DFT results

Task: estimate the r2SCAN result for Sc$_2$SbSe (R$\bar{3}$m, No. 166) (remark: doubtful: it includes the strain energy of another functional's geometry).
Answer: formation energy from the elements -1.45 eV atom⁻¹

Q: What does HSE06 give for MnCrIr6 (P-6m2) (remark: doubtful)?
A: The formation energy from the elements is -0.12 eV atom⁻¹.

Task: estimate the PBEsol result for the yttrium nickel arsenide YNi$_4$As$_2$ (P4$_2$/mnm, No. 136).
Answer: formation energy from the elements -0.68 eV atom⁻¹

Task: estimate the PBEsol result for bismuth indate (BiInO$_3$) (Pnma, No. 62).
Answer: formation energy from the elements -1.42 eV atom⁻¹

Task: estimate the optB86b-vdW result for the tin telluride SnTe$_5$ (P2/m, No. 10) (remark: doubtful: it includes the strain energy of another functional's geometry).
Answer: formation energy from the elements -0.06 eV atom⁻¹

Q: What does PBEsol give for Ag$_2$GeTe$_3$ (Cmc2$_1$, No. 36)?
A: The formation energy from the elements is -0.01 eV atom⁻¹.

Q: What does HSE06 give for the Ca-Mg-Ag compound CaMg$_5$Ag$_2$ (Immm, No. 71) (remark: doubtful: it includes the strain energy of another functional's geometry)?
A: The formation energy from the elements is -0.13 eV atom⁻¹.

Q: What does PBEsol give for Y$_4$Ni$_6$TlInGe$_8$ (I$\bar{4}$2m, No. 121)?
A: The formation energy from the elements is -0.60 eV atom⁻¹.

Q: What does r2SCAN give for Mn5Te4 (I4/m) (remark: doubtful: it includes the strain energy of another functional's geometry)?
A: The formation energy from the elements is -0.01 eV atom⁻¹.

Q: What does PBEsol give for Na2CaMgBr6 (R3)?
A: The formation energy from the elements is -1.80 eV atom⁻¹.

Task: estimate the MACE-MPA-0 (machine-learned potential) result for the cesium thallium vanadium selenide Cs$_2$TlVSe$_4$ (I$\bar{4}$2m, No. 121).
Answer: formation energy from the elements -0.90 eV atom⁻¹

Q: What does PBEsol give for the Ti-Cu compound Ti$_3$Cu (P4/mmm, No. 123)?
A: The formation energy from the elements is -0.07 eV atom⁻¹.

Q: What does HSE06 give for Ru4TaNb3C6 (P1)?
A: The formation energy from the elements is -0.23 eV atom⁻¹.

Q: What does PET-OMat-S (machine-learned potential) give for the sodium lithium actinium phosphide NaLi$_2$AcP$_2$ (P$\bar{3}$m1, No. 164)?
A: The formation energy from the elements is -0.91 eV atom⁻¹.

Task: estimate the r2SCAN result for HfZr2AlC (Cmc21).
Answer: formation energy from the elements -0.71 eV atom⁻¹

Task: estimate the rev-vdW-DF2 result for the Hf-Cu-Al compound HfCu$_2$Al (P6$_3$/mmc, No. 194) (remark: doubtful: it includes the strain energy of another functional's geometry).
Answer: formation energy from the elements -0.36 eV atom⁻¹

Task: estimate the r2SCAN result for YNi2Zn (Pmma).
Answer: formation energy from the elements -0.41 eV atom⁻¹

Task: estimate the PET-OMat-S (machine-learned potential) result for Fe2Pt5Ni3 (P4/mmm).
Answer: formation energy from the elements -0.16 eV atom⁻¹

Task: estimate the HSE06 result for Sr$_2$CaYMg$_8$Pt$_4$ (Cm, No. 8).
Answer: formation energy from the elements -0.68 eV atom⁻¹

Q: What does r2SCAN give for Al$_5$As$_4$Sb (Imm2, No. 44)?
A: The formation energy from the elements is -0.54 eV atom⁻¹.

Q: What does r2SCAN+rVV10 give for MnPt3Cu (Cmcm) (remark: not the ground state; doubtful: it includes the strain energy of another functional's geometry)?
A: The formation energy from the elements is -0.39 eV atom⁻¹.

Q: What does r2SCAN give for Co2AgCu (R3m)?
A: The formation energy from the elements is 0.22 eV atom⁻¹.

Q: What does r2SCAN give for BaHfS3 (Cmcm)?
A: The formation energy from the elements is -2.05 eV atom⁻¹.

Q: What does LDA give for NbF4 (I4/mmm) (remark: doubtful: it includes the strain energy of another functional's geometry)?
A: The formation energy from the elements is -3.12 eV atom⁻¹.

Q: What does r2SCAN+rVV10 give for the Sc-Pd-Cu-Ga compound Sc$_4$PdCu$_2$Ga (R$\bar{3}$m, No. 166)?
A: The formation energy from the elements is -0.56 eV atom⁻¹.

Q: What does HSE06 give for C14 TaCo$_2$ (remark: doubtful)?
A: The formation energy from the elements is -0.10 eV atom⁻¹.

Task: estimate the PET-OMat-S (machine-learned potential) result for the Sc-Hf-Zr-Rh compound Sc$_2$HfZrRh$_{12}$ (I4/mmm, No. 139).
Answer: formation energy from the elements -0.66 eV atom⁻¹

Task: estimate the r2SCAN result for Al3InGa2Te6 (Cm).
Answer: formation energy from the elements -0.27 eV atom⁻¹

Q: What does PBEsol give for the calcium silver gallium selenide Ca$_2$AgGaSe$_4$ (I$\bar{4}$2m, No. 121)?
A: The formation energy from the elements is -1.03 eV atom⁻¹.

Task: estimate the PBEsol result for the Pt-Au-Ga compound PtAuGa$_2$ (P$\bar{3}$m1, No. 164).
Answer: formation energy from the elements -0.43 eV atom⁻¹

Task: estimate the r2SCAN result for the Zr-Zn-In compound Zr$_3$Zn$_4$In$_2$ (C2/m, No. 12).
Answer: formation energy from the elements -0.36 eV atom⁻¹

Task: estimate the LDA result for the titanium silicide Ti$_5$Si (Cmmm, No. 65) (remark: doubtful: it includes the strain energy of another functional's geometry).
Answer: formation energy from the elements -0.29 eV atom⁻¹